DFT results

formula; space group; case; theory; calculated band gap [eV]
PtPdZn4; C2/m; (100) surface, 12.2 Å film; N12; 0.00
Ni3Te2Se4; C2/m, no. 12; -; DFT-HSE06; 0.00
ScYAsTe(11-20) slab; R3m, no. 160; 10.0 Å film; DFT (LDA); 0.00
Hf2Sb(001) slab; I4/mmm, no. 139; 14.2 Å film; DFT-HSE06; 0.00